DFT results

Calculations on Fe2HfSnO6 [P1, No. 1] with r²SCAN+U yield a Curie temperature of 56 K, a mean field temperature of 82 K, a Curie Weiss temperature of -82 K and a magnon bandwidth of 11 meV.
Calculations on TlMnPuBr6 [P-31c, No. 163] with r²SCAN+U yield a nearest neighbours (Mn–Br) of 2.72 Å, a nearest neighbours (Pu–Br) of 2.89 Å and a nearest neighbours (Tl–Br) of 3.32 Å.
Calculations on CaPd4ZnGa2 [R-3m, No. 166] with r2SCAN yield a quadrupole coupling size (Zn) of 4.86 MHz, a highest NQR line (Zn) of 1.46 MHz, a field gradient Vzz (Ga) of 7.10 ×10²¹ V/m², a field gradient's asymmetry (Ga) of 0.00, a quadrupole coupling size (Ga) of 29.3 MHz and a highest NQR line (Ga) of 14.7 MHz.
With r²SCAN+rVV10, we obtain for KPuBr5 [C2/c, No. 15] a nearest neighbours (Pu–Br) of 2.69 Å and a nearest neighbours (K–Br) of 3.28 Å.
Calculations on Cs3Re3S4I4 [Fm-3m] with r²SCAN+rVV10 yield an energy above hull of 0.0 meV/atom, a cohesive energy of 4.32 eV/atom, a density of 5.37 g/cm³ and a formation energy with spin-orbit coupling of -1.115 eV/atom.
With r²SCAN with spin–orbit coupling, we obtain for Ba2SiPo2S2 [P21/m] a valence spin splitting of 0.00 meV, a valence spin splitting coefficient α of 0.00 eV Å, a conduction spin splitting of 0.00 meV and a conduction spin splitting coefficient α of 0.00 eV Å.
With r2SCAN, we obtain for MnNiPdPt [Pmmm, No. 47] a nearest neighbours (Mn–Pd) of 2.67 Å and a nearest neighbours (Ni–Pt) of 2.67 Å.
Calculations on VNiAl [Cmcm, No. 63] with r2SCAN yield an elastic constant (C44) of 88.9 GPa, an elastic constant (C55) of 96.0 GPa and an elastic constant (C66) of 130 GPa.
Calculations on Fr3Co2F7 [I4/mmm, No. 139] with r²SCAN+U yield a mean Bader basin volume (Fr) of 34.5 Å³, a mean Bader basin volume (Co) of 9.7 Å³ and a mean Bader basin volume (F) of 13.7 Å³.
With r²SCAN+rVV10, we obtain for C18H15N5O [P-1, No. 2] a distance to the next valence band of 0.09 eV.
Calculations on SmDy3S6 [P21/m, No. 11] with r²SCAN shifted to the HSE06 gap yield a refractive index at long wavelengths of 2.50, an electronic permittivity of 6.27, a refractive index at 589 nm of 2.68, a birefringence at long wavelengths of 0.027, a birefringence at 589 nm of 0.041 and an onset of direct absorption at 1 per μm of 2.47 eV.
With r²SCAN+rVV10, we obtain for Fr2TlBiCl6 [P21/c, No. 14] an energy above hull of 12 meV/atom, a density of 4.94 g/cm³ and a formation energy with spin-orbit coupling of -1.643 eV/atom.